Calculated properties

crystal & symmetry & case & theory & remark & result \\
\hline
Ga3AlP4 & P-43m & Ca on Al's site, an ordered alloy & HSE06 & not converged with the cell's size; not checked against measurements & zero phonon line (electron capture at charge 0) 2.00 eV; relaxation energy (electron capture at charge 0) 0.25 eV; mean phonon energy (electron capture at charge 0) 27 meV; lower bound on the Huang Rhys factor (electron capture at charge 0) 9.4; classical barrier to nonradiative capture (electron capture at charge 0) 3.04 eV; emission peak if radiative (electron capture at charge 0) 1.75 eV \\
AlInP$_2$ & No. 115 & Na-on-In substitution (NaIn) & DD-RSH-CAM & - & zero phonon line (electron capture at charge -1) 1.41 eV; relaxation energy (electron capture at charge -1) 0.20 eV; mean phonon energy (electron capture at charge -1) 35 meV; lower bound on the Huang Rhys factor (electron capture at charge -1) 5.7; classical barrier to nonradiative capture (electron capture at charge -1) 1.86 eV; emission peak if radiative (electron capture at charge -1) 1.21 eV \\
Ge$_4$Se$_3$S & No. 2 & Al-on-Ge substitution (AlGe), an ordered alloy, on the 2i site with 1 S + 2 Se neighbours at a mean 2.53 Å & DD-RSH-CAM & a charge may not be stable; this method missed its lab check on levels & zero phonon line (hole capture at charge -1) 0.72 eV; relaxation energy (hole capture at charge -1) 0.41 eV; classical barrier to nonradiative capture (hole capture at charge -1) 0.05 eV \\
bixbyite Sc$_2$O$_3$ & - & Ru-on-Sc substitution (RuSc), on the 8a site with 6 O neighbours at a mean 2.12 Å & r²SCAN with HSE06 band edges & - & zero phonon line (hole capture at charge 0) 2.91 eV; relaxation energy (hole capture at charge 0) 0.82 eV; mean phonon energy (hole capture at charge 0) 74 meV; lower bound on the Huang Rhys factor (hole capture at charge 0) 11.2; classical barrier to nonradiative capture (hole capture at charge 0) 1.33 eV; emission width at 300 K (hole capture at charge 0) 0.61 eV \\
luzonite AlGa$_3$As$_4$ & - & interstitial Cl (Cl$_\text{i}$), an ordered alloy & r²SCAN with HSE06 band edges & a lower state may be missing & zero phonon line (electron capture at charge 0) 0.94 eV; relaxation energy (electron capture at charge 0) 1.13 eV \\
α-Ga2O3 & R-3c & interstitial Pd & DD-RSH-CAM & a lower state may be missing; this method missed its lab check on levels & zero phonon line (electron capture at charge +3) 3.38 eV; relaxation energy (electron capture at charge +3) 1.52 eV; mean phonon energy (electron capture at charge +3) 78 meV; lower bound on the Huang Rhys factor (electron capture at charge +3) 19.4; classical barrier to nonradiative capture (electron capture at charge +3) 0.57 eV; emission peak if radiative (electron capture at charge +3) 1.86 eV \\
zinc-blende BP & No. 216 & K-on-B substitution (KB) & DD-RSH-CAM & not converged with the cell's size & zero phonon line (electron capture at charge +1) 1.13 eV \\
Bi$_3$SbTe$_6$ & No. 166 & interstitial Ru (Ru$_\text{i}$), an ordered alloy & HSE06 & a lower state may be missing; a charge may not be stable; this method missed its lab check on levels & zero phonon line (hole capture at charge +1) 0.43 eV; relaxation energy (hole capture at charge +1) 0.13 eV; emission peak if radiative (hole capture at charge +1) 0.30 eV; emission width at 300 K (hole capture at charge +1) 0.19 eV \\